Relaxed structures from a DFT study of Sb on Si's site next to Se on Si's site in Si (Fd-3m)

They can include metastable forms and reference structures, such as a clean host or a free molecule. Learned potentials proposed many of the starting structures, and made any amorphous part.

A periodic cell (SbSeSi254, net moment 1 μB), relaxed in r2SCAN:
256
Lattice="-10.8885 10.8885 10.8885 10.8885 -10.8885 10.8885 10.8885 10.8885 -10.8885" pbc="T T T"
Si 9.527 9.531 -9.525
Si 10.9 8.179 -8.166
Si 8.165 10.89 -8.165
Si 9.548 6.827 -6.802
Si 6.804 9.528 -6.804
Si 5.446 5.447 -5.446
Si 10.889 5.444 -5.443
Si 8.165 8.168 -5.443
Si 5.443 10.888 -5.443
Si 5.455 16.318 -5.438
Si 9.528 4.08 -4.082
Si 14.97 4.084 -4.083
Si 6.801 6.807 -4.082
Si 12.249 6.804 -4.084
Si 9.525 9.528 -4.084
Si 6.805 12.249 -4.083
Si 4.084 14.965 -4.077
Si 16.327 2.725 -2.717
Si 2.722 5.445 -2.724
Si 8.163 5.442 -2.725
Si 13.61 5.446 -2.723
Si 5.44 8.168 -2.724
Si 10.884 8.163 -2.727
Si 2.722 10.887 -2.721
Si 8.167 10.889 -2.723
Si 5.446 13.606 -2.717
Si 2.724 16.303 -2.692
Si 4.08 1.359 -1.36
Si 9.526 1.36 -1.362
Si 14.967 1.362 -1.358
Si 20.409 1.363 -1.354
Si 1.361 4.09 -1.355
Si 6.8 4.08 -1.365
Si 12.25 4.078 -1.368
Si 4.081 6.805 -1.362
Si 9.524 6.803 -1.363
Si 1.361 9.526 -1.361
Si 6.799 9.529 -1.368
Si 12.248 9.527 -1.373
Si 4.083 12.246 -1.358
Si 4.085 17.688 -1.354
Si 1.357 20.413 -1.353
Si 1.362 14.953 -1.342
Si -0.003 0.003 0.003
Si 10.886 0 0
Si 16.32 0.003 0.012
Si 2.719 2.721 -0.001
Si 8.161 2.718 -0.003
Si 13.607 2.723 0.001
Si 19.049 2.725 0.005
Si 0 5.447 0.003
Si 5.438 5.44 -0.003
Si 10.881 5.429 -0.011
Si 2.721 8.165 0
Si 8.15 8.16 -0.011
Si 13.58 8.158 0
Si 0.001 10.887 0.001
Si 5.444 10.886 0.001
Si 10.878 10.859 0
Si 2.724 13.599 0.012
Si 0.004 16.331 0.004
Si 5.446 16.328 0.005
Si 4.083 -1.361 1.362
Si 9.528 -1.361 1.363
Si 14.965 -1.361 1.367
Si 1.359 1.362 1.362
Si 6.801 1.358 1.36
Si 12.248 1.36 1.36
Si 17.69 1.362 1.365
Si -1.362 4.084 1.362
Si 4.079 4.08 1.36
Si 9.52 4.077 1.359
Si 14.969 4.083 1.363
Si 1.36 6.807 1.363
Si 6.797 6.799 1.359
Si 12.231 6.781 1.36
Si -1.36 9.526 1.36
Si 4.081 9.527 1.36
Si 9.502 9.51 1.36
Si 1.36 12.244 1.367
Si 6.804 12.248 1.363
Si -1.354 14.976 1.363
Si 4.083 14.969 1.365
Si 1.363 17.695 1.364
Si 5.443 -2.723 2.722
Si 10.888 -2.722 2.723
Si 16.331 -2.72 2.724
Si 2.722 0.001 2.721
Si 8.165 -0.001 2.721
Si 13.61 0.001 2.722
Si -0.002 2.722 2.722
Si 5.431 2.71 2.72
Si 10.885 2.719 2.719
Si 16.331 2.723 2.725
Si -2.722 5.446 2.722
Si 2.719 5.444 2.721
Si 8.135 5.414 2.72
Si 13.605 5.438 2.727
Si 10.782 8.061 2.69
Si -0.001 8.167 2.723
Si 5.44 8.164 2.719
Si -2.718 10.893 2.718
Si 2.722 10.889 2.722
Si 8.159 10.884 2.727
Si 0.001 13.61 2.724
Si 5.444 13.61 2.725
Si 2.722 16.332 2.724
Si -2.687 16.369 2.717
Si 4.08 -4.081 4.084
Si 9.525 -4.082 4.083
Si 14.972 -4.081 4.085
Si 1.366 -1.355 4.084
Si 6.804 -1.362 4.082
Si 12.255 -1.362 4.077
Si -1.36 1.359 4.084
Si 4.077 1.356 4.084
Si 9.527 1.359 4.08
Si 14.971 1.36 4.084
Si -4.077 4.077 4.082
Si 1.359 4.083 4.083
Si 6.785 4.064 4.081
Si 12.245 4.075 4.087
Si -1.361 6.804 4.083
Si 4.08 6.806 4.08
Si 9.475 6.754 4.102
Si 14.972 6.781 4.101
Si -4.073 9.527 4.084
Si 1.359 9.534 4.077
Si 6.796 9.524 4.087
Si -1.36 12.251 4.085
Si 4.081 12.251 4.084
Si 9.502 12.251 4.101
Si -4.03 15.026 4.085
Si 1.361 14.972 4.085
Si 5.44 -5.442 5.443
Si 10.884 -5.44 5.448
Si 2.72 -2.721 5.444
Si 8.165 -2.723 5.443
Si 13.609 -2.722 5.444
Si 0 -0.001 5.444
Si 5.443 -0.002 5.442
Si 10.9 0 5.432
Si -2.721 2.719 5.443
Si 2.719 2.722 5.442
Si 8.164 2.718 5.439
Si 13.613 2.719 5.447
Si -0.002 5.444 5.443
Si 5.439 5.443 5.439
Si -2.719 8.163 5.448
Si 2.721 8.179 5.432
Si -0.001 10.888 5.444
Si 5.44 10.892 5.447
Si -2.721 13.614 5.442
Si 2.721 13.611 5.446
Si 10.88 5.427 5.452
Si 8.147 8.159 5.452
Si -5.445 10.859 5.454
Si 10.782 10.921 5.55
Si 8.15 13.622 5.45
Si 13.642 8.061 5.55
Si 9.524 -6.803 6.808
Si 6.801 -4.084 6.804
Si 12.249 -4.082 6.806
Si 4.083 -1.363 6.804
Si 9.548 -1.364 6.784
Si 14.969 -1.361 6.804
Si 1.358 1.362 6.804
Si 6.808 1.36 6.797
Si 12.251 1.359 6.805
Si -1.363 4.08 6.804
Si 4.08 4.087 6.797
Si 9.52 4.072 6.812
Si -4.082 6.803 6.808
Si 1.357 6.827 6.784
Si 6.793 6.799 6.812
Si -6.805 9.51 6.83
Si -1.361 9.528 6.806
Si 4.08 9.53 6.805
Si -4.089 12.249 6.799
Si 1.36 12.248 6.804
Si 6.798 12.252 6.812
Si 12.23 6.754 6.857
Si 9.475 9.509 6.856
Si 8.201 0.005 8.131
Si 2.726 5.48 8.131
Si 10.881 -8.155 8.181
Si 8.163 -5.441 8.169
Si 5.446 -2.72 8.164
Si 10.889 -2.723 8.167
Si 2.726 0.005 8.161
Si 0.002 2.725 8.164
Si 5.447 2.726 8.154
Si 10.893 2.718 8.168
Si -2.72 5.442 8.169
Si 8.163 5.442 8.169
Si -5.434 8.16 8.181
Si -0.002 8.168 8.167
Si 5.439 8.172 8.168
Si 10.88 8.159 8.184
Si -8.172 10.884 8.173
Si -2.722 10.889 8.165
Si 2.719 10.89 8.167
Si 8.135 10.891 8.196
Si -5.45 13.606 8.161
Si 0 13.607 8.164
Si 6.8 -6.801 9.531
Si 4.081 -4.077 9.532
Si 9.528 -4.084 9.531
Si 6.858 -1.363 9.474
Si -1.356 1.36 9.532
Si 4.09 1.369 9.514
Si 9.534 1.36 9.524
Si -4.08 4.079 9.531
Si 1.358 4.137 9.474
Si 6.803 4.082 9.529
Si -1.363 6.807 9.531
Si 4.08 6.813 9.524
Si 9.52 6.799 9.538
Si -4.077 9.529 9.533
Si 1.359 9.528 9.528
Si 6.785 9.53 9.547
Si 5.521 0.008 10.811
Si 2.729 2.8 10.811
Si 5.438 -5.439 10.894
Si 8.168 -2.719 10.886
Si -2.718 2.717 10.894
Si 8.178 2.726 10.885
Si 0.002 5.446 10.886
Si 5.447 5.457 10.885
Si -8.164 8.164 10.892
Si -2.721 8.168 10.892
Si 2.719 8.169 10.889
Si 8.164 8.172 10.893
Si -5.446 10.886 10.888
Si 4.239 -1.457 12.093
Si 1.263 1.518 12.092
Si 6.818 1.369 12.242
Si 4.09 4.097 12.242
Si 1.358 6.807 12.249
Si 6.8 -4.077 12.251
Si -1.356 4.079 12.251
Si -4.083 6.805 12.251
Si 6.808 6.813 12.251
Se 3.285 0.564 13.047
Si 5.443 -2.731 13.64
Si -0.01 2.722 13.64
Si 5.521 2.8 13.603
Si -2.721 5.445 13.61
Si 2.726 5.45 13.606
Sb 1.436 -1.286 14.896
Si -4.09 4.09 14.97
Si 1.359 4.095 14.973
Si 4.24 1.519 15.069
Si 2.692 2.722 16.342
Si 1.342 1.362 17.718
Si 4.081 4.079 17.688
